formula & theory & remark & activation barrier from the adsorbed reactant [eV] \\
\hline
the reaction SiCl3N(C(CH3)(NCH3))(CH3)* → SiCl2N(C(CH3)(NCH3))(CH3)* + Cl* on Co/Si-terminated CoSi2(110) & optB88-vdW//rev-vdW-DF2 & the same calculation in rev-vdW-DF2 missed its lab check; a lower, chelated state may have been missed; the saddle is mainly another motion than the bond's breaking & 0.47 \\